DFT results

C₆H₈B₂O₄ (P1̄) (+1.2% biaxial strain in the (010) plane) was studied in mTASK (remark: doubtful), where its mh* (harmonic average over directions) equals 1.974 m0.
MnMoO4 (C2/c) was studied in HSE06 hybrid DFT (remark: not the ground state; doubtful), where its mh* (harmonic average over directions) equals 1.676 m0.
Within r2SCAN+rVV10, C₈H₁₈N₄O₆ (P2₁/c) is found to have a mh* (harmonic average over directions) of 6.102 m0.
Within rVV10, YGaI₂Cl₂ (P1̄) (-2% biaxial strain in the (001) plane) is found to have a mh* (harmonic average over directions) of 0.647 m0, an E_strained − E_unstrained of 2.254 meV per atom and a mean in-plane stress σ∥ (positive = tensile) of -0.543 GPa.
K₂AcBiSe₄ (P2/m) was studied in r2SCAN meta-GGA, where its mh* (harmonic average over directions) equals 1.001 m0.
Rb₂InBiI₆ (R3) was studied in TASK, where its mh* (harmonic average over directions) equals 0.222 m0.
Within GLLB-SC, Pb3STe2 (Immm) (+1.5% biaxial strain in the (010) plane) is found to have a mh* (harmonic average over directions) of 0.163 m0.
Cs₂Na₂HfSe₄ (C222) (on the lattice of Cs2Ag2HfSe4) was studied in r2SCAN meta-GGA, where its mh* (harmonic average over directions) equals 1.286 m0.